Simulation summary

Re [P6₃/mmc], Li on Re's site at the I2 stacking fault on (0001) / r²SCAN (remark: not checked against measurements) / segregation energy (on the site nearest the fault plane, negative if bound): -0.054 eV / segregation energy (on the lowest site near the fault, negative if bound): -0.088 eV
1st TS of Sc-N scission in ScN wet etching (etchant HF, water solvent, cluster model Sc(OH)₂(H₂O)-NHSc(OH)₂(H₂O)), 3 further explicit waters, etchant at 1 mol/L, a path on which the metal first binds the new group; at this point: Sc-F forms / B3LYP-D4/C-PCM / magnitude of the imaginary frequency: 126 cm-1 / Sc-F distance (forming bond): 2.729 Å
amorphous Ga-Zn-O with Ga:Zn = 1:5, Zn atom (bonded to 4 O at 1.96 to 1.99 Å), no defects, quench #3 / HSE06 on r2SCAN geometries (remark: such values missed their lab check; a learned potential made the glass) / quadrupole coupling C_Q of ⁶⁷Zn: 31.1 MHz
bare InP(110), etch step SOCl2(g) → 2 Cl (each on 1 In) + SO (on 1 In and 1 P) (SOCl2 breaking its S-Cl bond), 1.47 nm² cell / transition-state theory on rev-vdW-DF2//r2SCAN+rVV10 (remark: not checked against measurements; a lower path may exist) / log10 of the rate of crossing the barrier in s⁻¹ (from the gas at 1 Torr, per free site, 600 °C): 4.2
low-cristobalite SiO₂(101) carrying 4.9 single (Q³) SiOH groups per 100 Å², reaction In-O-H* + SiCl4 → In-O-SiCl3* + HCl (next cycle's ligand exchange; following O-H* + InMe3 → O-InMe2* + CH4 and then O-InMe2* + H2O → O-InMe(OH)* + CH4 and then O-InMe(OH)* + H2O → O-In(OH)2* + CH4; the grafted In is bonded to one O and one OH of the surface), lateral cell size 1.63 nm² / r2SCAN+rVV10 (remark: the starting surface has a lower form) / highest occupied level of the slab (before the step, relative to vacuum): -7.62 eV / lowest unoccupied level of the slab (before the step, relative to vacuum): -2.60 eV
Rh_i in amorphous Na₂Si₂O₅, charge state 0, averaged over the lowest-energy site in each cell / PBEsol on r2SCAN geometries (remark: not checked against measurements; a learned potential made the glass) / solution energy (against bulk Rh): 3.52 eV / solution energy (against a free Rh atom): -3.16 eV
HfO₄Zr [Pc], substitutional carbon on the oxygen site complexed with substitutional lanthanum on the zirconium site (CO–LaZr), +1 charge state, polar o-phase, Hf and Zr ordered on alternate (001) planes, O site with O–Hf = 2.13–2.25 Å (×2) and O–Zr = 2.13–2.26 Å (×2) / r²SCAN / Bader charge of O (one atom 2.4 Å from the defect's centre, the lower in value of 2 sorts there): -1.33 e / Bader charge of O (one atom 2.4 Å from the defect's centre, the higher in value of 2 sorts there): -1.20 e / Bader charge of O (one atom 2.5 Å from the defect's centre): -1.32 e / Bader charge of O (mean over 2 atoms 2.7 Å from the defect's centre, the lower in value of 2 sorts there): -1.33 e / Bader charge of O (one atom 2.7 Å from the defect's centre, the higher in value of 2 sorts there): -1.23 e / Bader charge of Hf (one atom 2.7 Å from the defect's centre): 2.52 e
clean Cu₂O(111) slab, surface Cu atom (bonded to H and O; 0.8 Å below the adsorbate-free surface's top heavy atom) beside reacted trisilylamine (split into H8NSi3 (on Cu and O) and H (on Cu)), θ = 0.81 nm⁻² / r2SCAN ΔSCF on r2SCAN+rVV10 geometries (remark: its lab check passed, but had no case like this; another termination may be more stable; the surface is metastable, as it has a lower form; its calibration, in a metal, may not carry over; other products may be lower; less sure for a transition metal in a compound) / core-level Cu 2p3/2 binding energy (from the vacuum level of the adsorbate-free surface, calibrated to one measured line): 937.52 eV
interstitial-type O defect near the boundary of non-crystalline SiO₂ on non-crystalline InGaZnO₄, z = 3.7 Å into a-InGaZnO₄ (z = 0 at interface 1), nearest bonded atoms 1 O at q = +2, 2 Ga and 1 In at q = -2, εF = ε_VBM of a-InGaZnO₄, μ set by molecular O₂ / HSE (remark: one site in one model; includes a wider rearrangement of the stack; not converged with the cell's size; its depth differs with its charge; not checked against measurements) / formation energy (charge +2): -2.07 eV / formation energy (charge -2): 5.21 eV
Si(100)-(2×1), with one H on each dimer atom, then modified (H replaced by Br: 1.7 per nm²), recoil ejection of SiBr from the surface, kick along the outward normal to the group SiBr as a whole, which has 3 Si-Si bonds to the surface and whose Si lies 2.08 Å below the highest atom, 1.18 nm² cell at 0 K, one trajectory after a recoil of 19.06 eV / r2SCAN molecular dynamics / gain in potential energy (at 72.09 fs): 8.42 eV / gain in potential energy (at 85.89 fs): 9.38 eV / gain in potential energy (at 98.18 fs): 9.94 eV
ZnF₂(110) surface, reaction Zn(OH)* + F* + H2O(g) → Zn(OH)2* + HF(g) at a top Zn atom (originally bonded to 5 F), A = 1.65 nm² per surface cell / RPBE//r2SCAN+rVV10 (remark: not checked against measurements) / reaction energy of the ligand's uptake: 0.22 eV
rutile O₂Sn [P4₂/mnm], substitutional phosphorus on the oxygen site (PO) / r2SCAN with HSE06 band edges (remark: an unsure finite-size correction; the host's gap may be too narrow; this method missed its lab check) / transition level above valence band (+7/+5): 0.78 eV / transition level below conduction band (+7/+5): 2.07 eV